{"compound": "ordered Cs0.25Rb0.75CdCl3", "space_group": "Pm", "method": "HSE06", "calculated E_gap [eV]": 3.49}
{"compound": "ZrCl4", "space_group": "P21212", "method": "r2SCAN+rVV10", "calculated E_gap [eV]": 2.96}
{"compound": "TaW2MoTcO15", "space_group": "P-1", "method": "HSE06", "calculated E_gap [eV]": 2.77}
{"compound": "Cu2SiSe3", "space_group": "Imm2", "method": "r2SCAN+rVV10", "calculated E_gap [eV]": 0.00}
{"compound": "NiW4S8", "space_group": "R3m", "method": "HSE06", "calculated E_gap [eV]": 0.85}
{"compound": "MnIn14TcO24", "space_group": "P-1", "method": "HSE06", "calculated E_gap [eV]": 1.13}
{"compound": "Ba4Mn4MoO3(PO4)(P2O7)3", "space_group": "P1", "method": "r2SCAN+U", "calculated E_gap [eV]": 2.06}
{"compound": "LaThGeSi3", "space_group": "Imm2", "method": "HSE06", "calculated E_gap [eV]": 0.00}
{"compound": "YSiTe3", "space_group": "P-1", "method": "HSE06", "calculated E_gap [eV]": 1.89}
{"compound": "Ba8MnFe3S16", "space_group": "Pm", "method": "r2SCAN+rVV10", "calculated E_gap [eV]": 0.00}
{"compound": "ZnGeMoO6", "space_group": "P-421m", "method": "HSE06", "calculated E_gap [eV]": 4.99}
{"compound": "K3Ca12Bi4Se3Br9", "space_group": "R32", "method": "HSE06", "calculated E_gap [eV]": 1.80}
{"compound": "Li3I2Br", "space_group": "Cmc21", "method": "HSE06", "calculated E_gap [eV]": 5.53}
{"compound": "Ni3Al2Si3", "space_group": "Pmmn", "method": "r2SCAN", "calculated E_gap [eV]": 0.00}
{"compound": "HgInGaSnP4", "space_group": "I-4", "method": "HSEsol", "calculated E_gap [eV]": 1.23}
{"compound": "W2MoTe6", "space_group": "Cm", "method": "HSE06", "calculated E_gap [eV]": 1.35}
{"compound": "PtN2", "space_group": "Pa-3", "method": "HSE06", "calculated E_gap [eV]": 2.46}
{"compound": "ordered Sn0.2Ge0.6Si0.2", "space_group": "Cm", "method": "r2SCANh", "calculated E_gap [eV]": 1.16}
{"compound": "La2GeS", "space_group": "R-3m", "method": "r2SCAN", "calculated E_gap [eV]": 0.00}
{"compound": "SrCa2MoO6", "space_group": "P-1", "method": "DD-r2SCANH with spin-orbit coupling", "calculated E_gap [eV]": 4.93}
{"compound": "Ti3WP2O12", "space_group": "R-3c", "method": "HSE06", "calculated E_gap [eV]": 2.93}
{"compound": "cubic Lu2Ge2O7", "method": "HSE06", "calculated E_gap [eV]": 5.29}
{"compound": "K3VS4", "space_group": "Pnma", "method": "HSE06", "calculated E_gap [eV]": 2.60}
{"compound": "Hf3TeO8", "space_group": "P21/c", "method": "HSE06", "calculated E_gap [eV]": 4.14}